First-principles data

According to r2SCAN, the neutral As vacancy (site 2 of 7) in In6AlAs7 (P1) (28-atom simulation cell, with respect to the elemental phases) has a formation enthalpy of 2.8 eV.

According to PBE+D3(BJ), the neutral Ti vacancy in 1T-TiS2 (P-3m1) (+3% biaxial (0001) strain, 27-atom supercell, S-rich conditions) has a formation enthalpy of 3.2 eV.

At the MACE-MPA-0 (machine-learned potential) level, a neutral interstitial H atom in CuPt-ordered Ga2AsSb (R3m) (28-atom simulation cell, with respect to the elemental phases) shows a formation enthalpy of 0.9 eV.

At the PBE level, a neutral Zr vacancy in HfZrO4 (P-4m2) (24-atom cell, from the pure elements) shows a formation enthalpy of 15.9 eV.

According to LDA, a neutral Se vacancy (site 2 of 5) in MgCdZn3Se5 (Imm2) (30-atom cell, from the pure elements) (remark: doubtful: it includes the strain energy of another functional's geometry) has a formation enthalpy of 3.7 eV.

According to r2SCAN, the neutral Nb vacancy in Ta2NbC3 (P-6m2) (36-atom simulation cell, with respect to the elemental phases) has a formation enthalpy of 4.1 eV.

At the SevenNet-l3i5 (machine-learned potential) level, the neutral Ge vacancy (site 4 of 5) in SnSi4Ge5 (Cm) (30-atom simulation cell, with respect to the elemental phases) shows a formation enthalpy of 2.2 eV.

According to PBEsol, the neutral Ge vacancy in Sr2GaAl2Ge (Pmm2) (24-atom simulation cell, with respect to the elemental phases) has a formation enthalpy of 2.5 eV.

According to PET-OMAD-S (machine-learned potential), a neutral interstitial N atom in Cu3Au-type Ag3Au (32-atom simulation cell, Au-rich chemical potentials) has a formation enthalpy of 3.5 eV.

According to PET-MAD-S 1.6 (machine-learned potential), the neutral Mo vacancy in HfMoN2 (P-6m2) (32-atom simulation cell, with respect to the elemental phases) has a formation enthalpy of -0.9 eV.

According to MACE-MPA-0+D3(BJ) (machine-learned potential), the neutral Ga vacancy (site 4 of 4) in GaAlN2 (Pm) (32-atom simulation cell, with respect to the elemental phases) has a formation enthalpy of 6.9 eV.

According to PBE, the neutral Ti vacancy (next to 2 C and 4 N) in Hf2Ti2CN3 (Pmm2) (32-atom simulation cell, with respect to the elemental phases) has a formation enthalpy of 4.3 eV.